DFT results

According to DFT-PBEsol, zirconium germanate (ZrGeO4) (C2/m) has a median photon energy hν for optical transitions of 8.479 eV.
At the AM05 level, Hf2ZrSnO8 (P-42m) shows a median photon energy hν for optical transitions of 8.375 eV.